First-principles data

When BaAgIn3 (I4mm) is calculated with DFT-r2SCAN, the formation energy is -0.47 eV per atom.

We ran DFT-r2SCAN on interstitial N in Cu13Ge2 (P-1) and found that its binding energy of one added N atom is -1.77 eV, its volume that one added N atom takes up is 9.4 Å³ and its change of the cell's net moment with one N atom added is 0.00 μB.

When BiSeS$_{5}$ (P1) is calculated with r2SCAN+rVV10, the formation energy is -0.02 eV per atom.

We ran DFT-r2SCAN on HgWO$_{4}$ (C2/c) and found that its density is 9.07 g/cm³, its energy above competing phases is -29 meV/atom and its cohesive energy is 5.00 eV/atom. Experimentally, it has a density of 9.212 g/cm³ (monoclinic).

We ran r2SCAN+rVV10 on a (010)-oriented Pb$_{4}$Sn$_{11}$VTe$_{16}$ surface (Cm) and found that its surface energy is 0.47 J/m².

We ran DFT-HSE06 on TbPO$_{4}$ (P2$_{1}$/c) (remark: 4f levels left out) and found that its calculated band gap is 7.77 eV.

When F$_\text{i}$ in Al$_{4}$SnO$_{7}$ (Pmn2$_{1}$) is calculated with r2SCAN, against HSE06's band edges, the defect's donor level, below the conduction-band bottom is 3.19 eV, the defect's acceptor level, above the valence-band top is 1.48 eV and the defect's deepest level, from the nearer band edge is 1.48 eV.

When a (0001)-oriented BiScTeO$_{6}$ surface (P-31c) is calculated with r2SCAN+rVV10, the semilocal electron affinity is 2.91 eV and the semilocal ionisation energy is 5.54 eV.

We ran the study of a defect in HSE06 (with r2SCAN's lattice and size correction) on Mo$_\text{Ho}$ in Ba$_{3}$Ho$_{2}$O$_{6}$ (I4/mmm) (remark: 4f levels left out) and found that its defect's donor level by HSE06, below the conduction-band bottom is 0.91 eV, its defect's acceptor level by HSE06, above the valence-band top is 3.08 eV and its defect's deepest level by HSE06, from the nearer band edge is 1.70 eV.

When LiInSnSe4 (I-4) is calculated with r2SCAN+rVV10, the calculated band gap is 1.77 eV.

When moganite (SiO$_{2}$) is calculated with DFT-r2SCAN, the electronic permittivity by r2SCAN is 2.38. Experimentally, SiO2 (phase not stated) has an electronic permittivity of 2.3 (square of refractive index).

We ran r2SCAN, from the Fermi surface on cementite-type Co$_{3}$C and found that its mean plasma frequency is 3.31 eV.